Formula; Space group; Case; Theory; Remark; Result
amorphous WO3; -; reaction W-O + NH3 → W-NH2 + H-O of one molecule with one W-O bond, at one 1.94 Å bond picked for a low transition state, with the attacked W bonded to 5 O, and the leaving O to 2 W at an angle of 105° to the bond; r²SCAN+rVV10; "this method missed its lab check on reaction energies; a learned potential made the glass; other bonds change too; its cells are open ones, with large voids; the search is unsure in glasses with a metal; counted from a lower form of the glass"; "reaction free energy ΔG (T = 25 °C, p = 1 bar for each gas) -0.23 eV; reaction free energy ΔG (T = 400 °C, p = 1 bar for each gas) 0.38 eV; reaction free energy ΔG (T = 900 °C, p = 1 bar for each gas) 1.14 eV"
Nb/Pd(100) (single adatom); -; -; DFT (PBEsol); -; "shortest interatomic distance to Pd at the top of the lowest hopping barrier 2.23 angstrom; height h at the TS of the most favorable hop, above the top atom of the clean surface 1.44 angstrom; net atomic charge from Bader analysis at the saddle of the easiest hop 1.11 e; unsigned Hirshfeld spin moment of the adatom in the transition state for the easiest hop 0.00 μ_B"
hydroxylated (-111) surface of monoclinic HfO2 with 2.3 terminal OH/nm² and 2.3 bridging OH/nm²; -; "band of the bend of OH bonded to two Hf (the higher in wavenumber of 2 such; one mode per cell) at the reacting site before the step O-H* + AlMe3 → O-AlMe2* + CH4, simulation cell of 1.3 nm²"; DFT (PBEsol); such values missed their lab check in r2SCAN+rVV10; harmonic vibrational frequency 1147 cm-1
SnO2; #136; rutile-type structure, shear on (110) along [001], other stresses relaxed; r2SCAN meta-GGA; -; stiffness of the softest long-wavelength acoustic mode at a shear strain of 24.5% 4.5 GPa
pseudomorphic Al0.25Ga0.75N on GaN(0001); -; "Ga atom (bonded to 3 N at 1.86 to 1.87 Å; 2.4 Å from the defect's centre; 6.0 Å into the GaN from the interface at the Ga face (0001) of GaN) at an N vacancy (charge +3; 6.2 Å into the GaN from the interface at the N face (000-1) of GaN) in a stack"; HSE06 ΔSCF; "atoms' shifts narrowly missed their lab check; one small model of the interface; the alloy is an ordered stand-in"; Ga 2p core-level shift relative to the same atom in the defect-free structure 1.96 eV
aqueous hydrolysis of the germanium model compound Ge(GeH3)(OH)2-GeH3 at the Ge-Ge bond; -; 1 further explicit water, in pure water, an alternative to the lowest path found, direct path with no adduct; ωB97M-V/C-PCM//B3LYP-D4; "this method missed its lab check; ωB97M-V's barriers for Ge and SiGe are far above those from measured etch rates"; ΔG‡(25 °C, largest rise from reactants or any earlier minimum) 163.4 kJ mol⁻¹
Se-substituted InGaZnO4 (R3m, 11.1% of the Ga sublattice, 1.4×10²¹ cm⁻³); -; layered Ga/Zn ordering, periodically repeated neutral impurities of Cs symmetry, r2SCAN lattice of the pure host crystal, spin-orbit coupling not included; TASK on r²SCAN geometries; "not checked against measurements; another form is close in energy, and other methods may prefer it"; "ΔE_VBM (doped − undoped, lowest sublevel, minority spin) -0.175 eV; spectral weight of the lowest-lying minority-spin level derived from the valence-band edge 8 %; energy of the second-lowest minority-spin VBM-derived level relative to the undoped VBM -0.004 eV; 2nd-lowest Ev sublevel spectral weight (minority spin) 74 %; doping shift of the third-lowest component of the split valence band edge, minority spin 0.056 eV; minority-spin VB-edge spectral weight in the third-lowest split level 11 %"
non-crystalline In-Ga oxide of metal composition In:Ga = 1:5; -; "O atom (bonded to 1 In and 2 Ga; 3.92 Å from the defect) at interstitial H (charge -1; as a hydroxyl; nearest metals Ga at 2.6 Å, Ga at 2.6 Å, Ga at 2.7 Å, Ga at 2.8 Å and Ga at 3.0 Å)"; LAK on r²SCAN geometries; "such values missed their lab check; a learned potential made the glass; metals trap two of the electrons, and in HSE06 such forms are almost never as stable as charge +1; includes a lasting rearrangement of the glass"; ¹⁷O NMR quadrupolar coupling parameter C_Q 4.60 MHz
added Zr atom in a-Ru80P20; -; optimized from starting points in the largest free-volume pockets, avg. over sites; RPBE on r²SCAN geometries; "the same calculation in r2SCAN missed its lab check; a learned potential made the glass; other atoms move most in some hops; single hops understate the barrier to diffusion"; minimum single-hop barrier 2.03 eV
adsorbed CH3NCH2 on the Al-terminated (110) surface of Al3Ta at a preadsorbed Al coverage of 17.2 atoms nm⁻²; -; A = 1.4 nm²; r²SCAN+rVV10//rev-vdW-DF2; "the same calculation in rev-vdW-DF2 missed its lab check on clean surfaces; the surface itself rearranges"; "adsorption energy E_ads (negative = bound) -1.76 eV; ΔE_ads relative to the clean surface (positive = weaker adsorption) -0.10 eV"
GaAs; -; B_Ga–H_i complex, charge 0, spin 1/2, about C3v symmetry, nucleus: Ga with 4 As at 2.45 to 2.46 Å, 10.49 Å from the atom with the most spin, mean of 3 alike; DD-PBE0 on HSE06 geometries; -; Voronoi spin population of the atom 0.002 electrons
MoP; #187; Ag diffusion via vacancies, P-site species + V_P pair, chemical-potential range cut off by elemental precipitation or spontaneous vacancies, stability against other compounds not imposed; r2SCAN meta-GGA; "this method missed its lab check; diffusion in real samples may be far faster"; "activation energy for diffusion including vacancy formation in the molybdenum-rich limit 3.55 eV; activation energy for diffusion including vacancy formation in the phosphorus-rich limit 4.96 eV"
InSb (F-43m) at a substitutional Ga doping level of 4.5×10²⁰ cm⁻³ (In-site dopant fraction x = 3.12%); -; periodically repeated neutral impurity, at the pure host's r2SCAN+rVV10 lattice constants, SOC not included; HSE06 on r²SCAN geometries; not checked against measurements; "number of free charge carriers in the host bands per impurity atom 0.00; theoretical forbidden energy gap of the dopant-free host 0.323 eV; theoretical eigenvalue gap between occupied and empty bands of the doped system on the k-mesh used 0.282 eV"
HfZrO4; Pc; Y on Zr's site, polar orthorhombic phase, Hf and Zr in alternate (001) planes, charge +1, spin 1, about C1 symmetry; r²SCAN on HSE06 geometries; a lower, rearranged state exists; "net unpaired spin on all hafnium atoms combined -0.04 electrons; net unpaired spin on all oxygen atoms combined 2.08 electrons; net unpaired spin on all yttrium atoms combined -0.01 electrons; net unpaired spin on all zirconium atoms combined -0.03 electrons"
zinc-blende Si0.5Ge0.5; #216; B_Si–V_Si complex, an ordered alloy, charge 0, Cs symmetry, local vibrational mode: the highest of 3; r2SCAN meta-GGA; "the cell may be too small; may depend on the cell's size and k-points"; "kinetic energy distribution (KED) fraction for the B atom in the defect 0.93; kinetic energy distribution (KED) fraction for one germanium atom 2.10 Å from the defect's boron 0.04; angular deviation from ⟨100⟩ of the motion of the boron atom in the defect 23 °"
ZrO2, tetragonal, S.G. P42/nmc, 6.25% of cation sites occupied by Sn; -; in-plane cell vectors of the polar phase's (111) plane scaled by +2% biaxial strain, own orientation of lowest energy, one special quasi-random Zr30Sn2O64 cell; DFT-LDA; "the same calculation in r2SCAN+rVV10 missed its lab check; the tetragonal cell is distorted, and is tetragonal only on average"; film energy relative to the polar orthorhombic phase (Pca2_1) film 5.0 meV per formula unit
SiH3CH3* → SiH2CH3* + H* step on PtSi(011) with Si termination, axes b < a < c, and 6.3 Cl per nm² preadsorbed; -; A = 1.58 nm²; rev-vdW-DF2; "this method missed its lab check on clean surfaces' barriers; the surface itself rearranges"; "barrier height from the adsorbed reactant to the transition state 0.53 eV; reverse activation barrier from the separately adsorbed products 0.60 eV; apparent activation barrier, referenced to the gas-phase reactant 0.32 eV"
amorphous Ga-Zn oxide (Ga:Zn = 1:1); -; metal atom (of those within 4 Å) whose 1s level changes most at an O vacancy (charge +2); LAK ΔSCF on r²SCAN geometries; "not checked against measurements; a learned potential made the glass; without the cell's charged background, about 0.2 eV higher per unit of positive charge; most sites include a lasting rearrangement of the glass"; "avg. ΔBE(Zn 2p) (27 Zn sites, vs. mean Zn BE of the defect-free film) 0.50 eV; lowest shift in Zn 2p core-electron binding energy (ΔCEBE) among 27 zinc sites, measured from the zinc mean in the defect-free film -0.64 eV; Zn 2p chemical shift with respect to the average Zn 2p binding energy in the defect-free film, highest of 27 sites where that atom is zinc 1.31 eV; Zn 2p BE shift vs. the defect-free film's Zn mean (average of the 7 sites with 3 O as bonded neighbors) 0.86 eV; Zn 2p BE shift vs. the defect-free film's Zn mean (average of the 20 sites with 4 O as bonded neighbors) 0.37 eV"
interstitial H in non-crystalline In-Si oxide of metal ratio In:Si = 14:1; -; +1 charge, hydroxyl H on an O linked to In at 2.23, 2.26, 2.29 Å, next O at 2.1 Å from H; r2SCAN meta-GGA; "a learned potential made the glass; this method's wavenumbers just missed their lab check"; "calculated harmonic O-H stretch frequency 3563 cm-1; d_O-H 0.975 angstrom; Bader net charge on hydrogen 0.58 e"
3C-SiC; -; Mo_Si center, 3C polytype, charge +1, spin 1/2, about D2d symmetry, nucleus: Si with 4 C at 1.88 to 1.89 Å, 6.18 Å from the atom with the most spin, mean of 8 alike; HSE06 hybrid DFT; the isotropic part lacks core polarization; "²⁹Si HFC Axx (principal value of smallest magnitude) -1.46 MHz; ²⁹Si hyperfine parameter A2 (principal values ordered by magnitude) -1.47 MHz; largest-magnitude principal value of the ²⁹Si hyperfine tensor -1.86 MHz"
a-InGaZnO (In:Ga:Zn = 2:3:1); -; "Ga atom (with a share of the trapped electrons; neighbours O at 1.87, 1.92 and 1.96 Å; nearest metal In at 3.07 Å; 1.59 Å from the defect) at an O vacancy (charge 0; the missing O was bonded to 2 In and 2 Ga; nearest metals Ga at 1.6 Å, In at 2.0 Å, In at 2.2 Å, Ga at 2.2 Å and Zn at 3.5 Å)"; r2SCAN meta-GGA; a learned potential made the glass; defect-induced increase in the s-electron population of the atom's sphere 0.09
diamond cubic Si; Fd-3m; B on Si's site next to interstitial Co, charge 0, C3v symmetry, atom: the defect's B, with 4 Si and 1 Co as neighbours; r2SCAN meta-GGA; -; "largest wavenumber from the one-atom partial Hessian (rest of the lattice frozen) 615 cm-1; Einstein wavenumber along the intermediate principal axis (all other atoms fixed) 465 cm-1; single-atom vibrational frequency in the softest direction with all other atoms frozen 465 cm-1"
a-InGaZnO (In:Ga:Zn = 3:2:1); -; In atom (bonded to 6 O at 2.12 to 2.49 Å) (the higher in coupling of 2 such), sample 3, generated by quenching, no defect introduced; HSE06 on r²SCAN geometries; "such values missed their lab check, which had only other elements; a learned potential made the glass; the sign means little, as η is near 1"; ¹¹⁵In NQCC (C_Q) 233 MHz
SiH3CH3 adsorbed on Ni-terminated δ-Ni2Si(100) (axes b < a < c) precovered with 22.9 Ni per nm²; -; A = 1.05 nm²; rev-vdW-DF2; "an adsorbed state may be short-lived; it may split as it lands"; "net charge of the adsorbed species by Bader analysis 0.11 e; ΔWF on adsorption 0.02 eV; highest harmonic vibrational frequency of the adsorbate 3020 cm-1"